Formula; Space group; Method; Electrons per atom (filled shells, F 2p); Band centre from the valence band top (filled shells, F 2p) [eV]
BaHgPdF6; C2; r2SCAN meta-GGA; 5.7; -3.42